Simulation summary

According to r²SCAN+rVV10, C14H14CuN4O8 [P-1] has a m(Cu) of 0.66 μB.
According to r2SCAN, ordered Na0.75Li0.25I [Cmmm] has a band gap Eg neglecting spin-orbit coupling (r2SCAN) of 4.64 eV.